Simulation summary

Q: What does r²SCAN give for Ta3W in Cmcm?
A: The nearest-neighbour Ta–W distance is 2.81 Å and the shortest Ta–Ta distance is 2.82 Å.

Q: What does r²SCAN give for AgAu5Ga2 in Immm?
A: The cell volume per atom is 17.4 Å³/atom.

Task: estimate the r²SCAN result for V6CrCo in Cmmm.
Answer: Co local moment 0.38 Bohr magnetons

Task: estimate the r²SCAN result for Zr2Pd9Zn in P4/mmm.
Answer: ⟨ε_2^inter⟩ (800–2500 nm) 17